First-principles data

Compound & System & Method & Remark & ⁶⁷Zn quadrupolar coupling constant C_Q [MHz] \\
\hline
amorphous InGaZnO$_4$ generated with a cooling rate of 3 K/ps & Zn atom (bonded to 4 O; 3.14 Å from the defect) at interstitial H (charge +1; as a hydroxyl; nearest metals Ga at 2.5 Å, Zn at 2.7 Å, Zn at 2.7 Å, In at 2.8 Å and Zn at 2.8 Å) & HSE06 on r2SCAN geometries & such values missed their lab check; a learned potential made the glass & -11.7 \\